Simulation summary

1. TlHF₂ (R3̄m, rhombohedral), uniaxial strain ∥ [0001]: -0.5%: r²SCAN (remark: without LO-TO splitting) highest-frequency Γ mode without LO–TO splitting 1210 1/cm
2. AlAgNiZr (P3̄m1, trigonal): BEEF-vdW atomic volume 17.0 Å3/atom
3. W₆Ge₂P (P6̄2m, hexagonal): GGA-PBEsol atomic volume 14.7 Å3/atom
4. RuBaTe (P6̄m2, hexagonal): HSE computed band gap Eg 0.00 eV